formula	symmetry	case	method	relative coherence contribution to the lattice thermal conductivity at 300 K (BTE, r2SCAN, one element's mass changed) [%]	Γ_4ph/Γ_total of heat-carrying phonons at 300 K (r2SCAN, BTE, mass of one element changed) [%]	phonon mean free path at 50% cumulative lattice thermal conductivity at 300 K (BTE, r2SCAN, one element's mass changed) [nm]	a-axis lattice thermal conductivity κ_lat at 300 K with mass substitution on one element (r2SCAN, phonon BTE) [W/m-K]	b-direction κ_ph at 300 K from the Peierls–Boltzmann equation at the r²SCAN level, with one element assigned a different atomic mass [W/m-K]	lattice thermal conductivity along the c axis at 300 K (BTE, r2SCAN, one element's mass modified) [W/m-K]
trigonal MgZn2P2	P-3m1	temperature: 300, mass of: Mg, mass: 40.1	Boltzmann equation in r²SCAN+rVV10, with Mg's mass set to 40.1	6.00	12.0	19.5	4.20	4.20	2.97
monoclinic CdZn2O3	Cc	temperature: 300, mass of: O, mass: 48.0	Boltzmann equation in r²SCAN, with O's mass set to 48	3.01	10.5	42.5	8.39	7.09	8.25
orthorhombic SrCaMgAs2	Cmc21	temperature: 300, mass of: Sr, mass: 40.1	Boltzmann equation in r²SCAN+rVV10, with Sr's mass set to 40.1	4.74	7.9	26.7	4.19	2.43	2.70
trigonal GaGeO3	P-31m	temperature: 300, mass of: Ga, mass: 114.8	Boltzmann equation in r²SCAN, with Ga's mass set to 114.8	1.17	3.1	295.3	36.01	36.01	18.41
CdSnP2 chalcopyrite	-	temperature: 300, mass of: Sn, mass: 72.6	Boltzmann equation in r²SCAN, with Sn's mass set to 72.6	1.29	14.4	319.8	13.27	13.27	13.36
rhombohedral AlSiS	R-3m	temperature: 300, mass of: S, mass: 79.0	Boltzmann equation in r²SCAN+D4, with S's mass set to 79	0.23	6.3	89.2	39.74	39.74	2.30
orthorhombic Lu2ZrO5	Cmcm	temperature: 300, grain: 20, mass of: Lu, mass: 27.0	Boltzmann equation in r²SCAN, with Lu's mass set to 27	3.61	7.1	75.4	14.78	9.68	15.50
monoclinic ordered Sc2Se0.5S2.5	C2/m	temperature: 300, mass of: Se, mass: 127.6	Boltzmann equation in r²SCAN, with Se's mass set to 127.6	4.00	6.0	27.7	4.10	7.63	2.84
monoclinic Al4TiO8	C2/m	temperature: 300, mass of: Ti, mass: 12.0	Boltzmann equation in r²SCAN, with Ti's mass set to 12	2.94	4.5	38.7	15.11	37.74	18.27
tetragonal CaAu2O4	I41/a	temperature: 300, mass of: Ca, mass: 300.0	Boltzmann equation in r²SCAN, with Ca's mass set to 300	2.67	6.4	56.8	7.18	7.18	8.47
orthorhombic YWB4	Pbam	temperature: 300, mass of: B, mass: 40.0	Boltzmann equation in r²SCAN, with B's mass set to 40	1.25	1.2	102.1	18.89	16.85	22.71
MgGeAs2	I-42d	temperature: 300, mass of: Mg, mass: 107.9	Boltzmann equation in r²SCAN, with Mg's mass set to 107.9	0.97	9.0	215.5	10.37	10.37	10.64
ZrNiSn half-Heusler	-	temperature: 300, mass of: Zr, mass: 47.9	Boltzmann equation in r²SCAN+rVV10, with Zr's mass set to 47.9	0.43	3.3	97.1	20.84	20.84	20.84
hexagonal AgAlO2	P63/mmc	temperature: 300, mass of: Ag, mass: 27.0	Boltzmann equation in r²SCAN, with Ag's mass set to 27	1.00	8.8	33.1	52.48	52.48	47.41
scheelite CaWO4	-	temperature: 300, mass of: Ca, mass: 87.6	Boltzmann equation in r²SCAN, with Ca's mass set to 87.6	11.42	4.7	8.5	2.86	2.86	2.72
Sr2Bi2Se5	P-3m1	temperature: 300, mass of: Sr, mass: 207.2	Boltzmann equation in r²SCAN+rVV10, with Sr's mass set to 207.2	6.45	7.6	31.4	2.57	2.57	0.69
cubic Ba6ThO8	Fm-3m	temperature: 300, mass of: Ba, mass: 16.0	Boltzmann equation in r²SCAN, with Ba's mass set to 16	22.28	12.1	21.7	2.53	2.53	2.53
Sc2GeO5	P21/c	temperature: 300, mass of: Sc, mass: 167.3	Boltzmann equation in r²SCAN, with Sc's mass set to 167.3	37.82	16.6	6.7	1.50	1.38	1.59
tetragonal Cd2TiO4	P4322	temperature: 300, mass of: Ti, mass: 91.2	Boltzmann equation in r²SCAN, with Ti's mass set to 91.2	15.82	8.3	77.5	3.74	3.74	3.79
trigonal Bi4In2S9	P-3c1	temperature: 300, mass of: S, mass: 79.0	Boltzmann equation in r²SCAN+rVV10, with S's mass set to 79	39.17	7.3	17.5	0.98	0.98	1.09
monoclinic Ca2Ge3O8	C2/m	temperature: 300, mass of: Ge, mass: 118.7	Boltzmann equation in r²SCAN, with Ge's mass set to 118.7	6.11	6.6	54.0	6.76	5.70	9.05
rhombohedral InAl(BO3)2	R-3	temperature: 300, mass of: In, mass: 27.0	Boltzmann equation in r²SCAN, with In's mass set to 27	1.40	3.3	43.4	32.18	32.18	24.82
monoclinic Mg2Sn2As3P	C2	temperature: 300, mass of: Mg, mass: 118.7	Boltzmann equation in r²SCAN, with Mg's mass set to 118.7	0.48	10.1	309.9	13.72	12.34	12.06
monoclinic Ca2BiScO6	P21/c	temperature: 300, mass of: Ca, mass: 87.6	Boltzmann equation in r²SCAN, with Ca's mass set to 87.6	11.09	12.7	58.2	3.44	3.60	3.70